Simulation summary

Formula; Symmetry; Functional; Result
PoO2; Fm-3m; r2SCAN+D4; magnetic moment 0.00 μB/atom
Li2(N3)Cl; C2/m; r2SCAN, of the electrons alone; "refraction index 1.646; birefringence δ 0.315"
K3InAl4Te8; Cc; r2SCAN; V/N 35.8 Å³/atom
KGeCl3; P21/m; HSE06; calculated Eg 4.49 eV
Na2C2O4; Fddd; r2SCAN; "mass density 2.31 g/cc; energy relative to competing phases 33 meV atom⁻¹; E_coh per atom 5.23 eV per atom"
Lu3S4; I4/mmm; isotropic Eliashberg theory in PBEsol; Tc (isotropic Migdal–Eliashberg) 0.0 K
Tl2TiO3; Cmcm; r2SCAN; "hole effective mass in the heaviest direction 2.03 m₀; energy separation to the next band at the valence band maximum 0.31 eV; minimum interband spacing to the next-higher band over near-edge electron states 0.05 eV; minimum splitting between the top two valence bands near the VBM 0.11 eV"
NaCdBi; F-43m; r2SCAN; "mass density 6.63 g/cc; energy relative to competing phases 43 meV atom⁻¹; E_coh per atom 1.79 eV per atom; electronic density of states at the Fermi level N(EF) 0.01 per eV per atom"